Simulation summary

r2SCAN+rVV10 predicts that polar orthorhombic (Pca21) HfO2 with In on 12.5% of the cation sites and Ta on 12.5% of the cation sites (stress-free, one quasi-random Hf24In4Ta4O64 cell, uniform polarization reversal with oxygen crossing the cation planes, through Pbcm) has a mean travel of the anions relative to the cations of 0.695 Å and an effective charge of an anion over its travel of -2.04 e.
r2SCAN+rVV10 gives Lu,Nb-codoped polar orthorhombic Hf₀.₅Zr₀.₅O₂ (Pca2₁) with 12.5% Lu and 12.5% Nb on the cation sites (stress-free, one quasi-random Hf12Zr12Lu4Nb4O64 cell, uniform polarization reversal with oxygen crossing the cation planes, through Pbcm) a mean travel of the anions relative to the cations of 0.692 Å and an effective charge of an anion over its travel of -2.02 e.
r2SCAN+rVV10 predicts that indium-doped Hf₀.₅Zr₀.₅O₂ in the polar Pca2_1 phase, In on 12.5% of cation sites with compensating V_O on 3.12% of O sites (stress-free, one quasi-random Hf14Zr14In4O62 cell, uniform polarization reversal with the polar and spacer layers swapping roles) has a mean travel of the anions relative to the cations of 0.469 Å and an effective charge of an anion over its travel of -1.96 e.
r2SCAN+rVV10 predicts that FE-phase HfO₂ (Pca21) with [Al] = 6.25% of cation sites, compensating [V_O] = 1.56% of O sites and the dopants filling consecutive cation c-planes one by one (stress-free, Hf30Al2O63 cell, uniform polarization reversal with the polar and spacer layers swapping roles) has a mean travel of the anions relative to the cations of 0.511 Å and an effective charge of an anion over its travel of -1.93 e.
r2SCAN+rVV10 gives polar o-phase ZrO₂ with Ce on 6.25% of cation sites, the dopants occupying neighbouring cation planes one after another, perpendicular to the Pca2_1 c axis (stress-free, Zr30Ce2O64 cell, uniform polarization reversal with the polar and spacer layers swapping roles) a mean travel of the anions relative to the cations of 0.556 Å and an effective charge of an anion over its travel of -1.96 e.
r2SCAN+rVV10 gives strontium-doped HfO₂ in the polar Pca2_1 phase, Sr on 3.12% of cation sites with compensating V_O on 1.56% of O sites ((001) film at -1% biaxial strain, one quasi-random Hf31SrO63 cell, uniform polarization reversal through the tetragonal structure) (remark: the tetragonal structure is distorted) a mean travel of the anions relative to the cations of 0.547 Å and an effective charge of an anion over its travel of -1.99 e.
r2SCAN+rVV10 predicts that ytterbium-doped HfO₂ in the polar Pca2_1 phase, Yb on 6.25% of cation sites with compensating V_O on 1.56% of O sites (stress-free, one quasi-random Hf30Yb2O63 cell, uniform polarization reversal with oxygen crossing the cation planes, through Pbcm) has a mean travel of the anions relative to the cations of 0.701 Å and an effective charge of an anion over its travel of -2.03 e.
r2SCAN+rVV10 gives HfO₂ (Pca2₁) ((001) film at 0% biaxial strain, uniform polarization reversal with the polar and spacer layers swapping roles) a mean travel of the anions relative to the cations of 0.573 Å and an effective charge of an anion over its travel of -1.95 e.
r2SCAN+rVV10 gives wurtzite GaN co-doped with Mg (12.5% of cation sites) and Zr (12.5% of cation sites) (stress-free, one quasi-random Ga36Mg6Zr6N48 cell, uniform polarization reversal through the layered hexagonal structure) a mean travel of the anions relative to the cations of 1.214 Å and an effective charge of an anion over its travel of -3.00 e.
r2SCAN+rVV10 gives w-GaN:La with La at 8.33% of cation sites (stress-free, one quasi-random Ga44La4N48 cell, uniform polarization reversal through the layered hexagonal structure) a mean travel of the anions relative to the cations of 1.273 Å and an effective charge of an anion over its travel of -2.97 e.
r2SCAN+rVV10 predicts that La,Mo-codoped polar orthorhombic HfO₂ (Pca2₁) with 6.25% La and 3.12% Mo on the cation sites (stress-free, one quasi-random Hf29La2MoO64 cell, uniform polarization reversal with the polar and spacer layers swapping roles) has a mean travel of the anions relative to the cations of 0.565 Å and an effective charge of an anion over its travel of -1.96 e.
r2SCAN+rVV10 gives Ge-alloyed polar Pca2₁ Hf₀.₅Zr₀.₅O₂ with Ge on 3.12% of cation sites (stress-free, one quasi-random Zr16Hf15GeO64 cell, uniform polarization reversal with oxygen crossing the cation planes, through Pbcm) a mean travel of the anions relative to the cations of 0.732 Å and an effective charge of an anion over its travel of -2.04 e.